Computed values

r2SCAN+rVV10 predicts that a film of Ta(110) on Al2O3(100) (β-gallia structure) (remark: this method failed a lab check: a work of adhesion's change between two substrates) has an interfacial work of separation of 0.790 J m-2, a min(W_sep, 2γ_metal) of 0.792 J m-2 and a wetting angle θ of 136 degrees.
r2SCAN+rVV10 with HSE06 band edges gives the SiS2(100)/BeO(0001)A heterojunction a valence band offset (SiS2 relative to BeO) of 3.69 eV and a conduction band offset (SiS2 relative to BeO) of -2.03 eV.
r2SCAN+rVV10 predicts that the 2D heterostructure TeO2/SnSe2 has an interface binding energy of 13.6 meV/Å^2, an interlayer distance d of 3.15 Å and a dipole-induced potential step at the interface of -0.0500 eV.
r2SCAN+rVV10 with HSE06 band edges gives the 2D heterostructure LaOBr/In2Se3-down (remark: this method failed a lab check: barrier for holes) a valence band offset (In2Se3-down relative to LaOBr) of 2.42 eV.
r2SCAN+rVV10 predicts that Fm-3m Cu(110) on P21/c LaTaO4(001) (remark: this method failed a lab check: work of separation) has an interfacial work of separation of 1.00 J m-2.
r2SCAN meta-GGA gives the Al2Zn3S6 (01-12) surface (R3, rhombohedral) a specific surface energy of 0.7 J m-2.
r2SCAN+rVV10 predicts that CuCl(110)/P(010) has an interfacial work of separation of 0.404 J m-2, a smallest cross-interface atomic separation of 2.21 Å and an interfacial dipole shift of 0.531 eV.
r2SCAN+rVV10 gives Ba2NF(10-14)/ZnCr2O4(100) a smallest cross-interface atomic separation of 1.73 Å and an interfacial dipole shift of -3.12 eV.